Simulation summary

Calculations on a zirconium-on-scandium substitution (site 2 of 2) in Sc$_{2}$AlN$_{3}$ (Pmmn, #59) (site fraction 1/16) with HSE (remark: doubtful: it includes the strain energy of another functional's geometry) yield a ΔE$_{sub}$ of 0.57 eV.
Calculations on a strontium-on-titanium substitution (12-fold site) in Ti$_{5}$Se$_{4}$ (I4/m, #87) (site fraction 1/15) with PET-OMat-S (machine-learned potential) yield a ΔE$_{sub}$ of 3.33 eV.
Calculations on a niobium-on-tantalum substitution in Ba$_{2}$TaRuO$_{6}$ (Fm$\bar{3}$m, #225) (site fraction 1/4) with r2SCAN+D3(BJ) yield a ΔE$_{sub}$ of 0.55 eV.
With r²SCAN, we obtain for a bismuth-on-selenium substitution in Cu$_{3}$NbSeTe$_{3}$ (R3m, #160) (site fraction 1/4) a ΔE$_{sub}$ of 2.37 eV.
Calculations on Li substituting for Ti in ZrTiSe4 (P2/m) (1 in 4) with HSE06+D3(BJ) (remark: doubtful: this method may have relaxed the cell to another structure than the given one) yield a ΔE$_{sub}$ of 3.50 eV.
Calculations on a cadmium-on-vanadium substitution in wolframite-type InVO$_{4}$ (P2/c, #13) (site fraction 1/4) with r²SCAN yield a ΔE$_{sub}$ of 10.30 eV.
With r²SCAN, we obtain for a sulfur-on-oxygen substitution in La$_{5}$B$_{2}$N$_{4}$O$_{2}$ (P$\bar{1}$, #2) (site fraction 1/4) a ΔE$_{sub}$ of 2.04 eV.
With r2SCAN+SOC, we obtain for Hf substituting for Sc (next to 12 Al, 1 La and 3 Sc) in LaSc3Al8 (P3m1) (1 in 9) (remark: doubtful: it includes the strain energy of another functional's geometry) a ΔE$_{sub}$ of 0.21 eV.
With HSE, we obtain for an aluminum-on-tantalum substitution in TaPd (P4/nmm, #129) (site fraction 1/16) a ΔE$_{sub}$ of -0.73 eV.
Calculations on a rhenium-on-iron substitution in FeSi$_{2}$ (P4/mmm, #123) (site fraction 1/8) with AM05 (remark: doubtful: it includes the strain energy of another functional's geometry) yield a ΔE$_{sub}$ of 1.30 eV.
With MACE-MPA-0 (machine-learned potential), we obtain for a platinum-on-niobium substitution in Nb$_{3}$S$_{4}$ (P6$_{3}$/m, #176) (site fraction 1/12) a ΔE$_{sub}$ of 2.72 eV.
With HSE, we obtain for a phosphorus-on-oxygen substitution in MgHOF (Pnma, #62) (site fraction 1/8) a ΔE$_{sub}$ of 7.14 eV.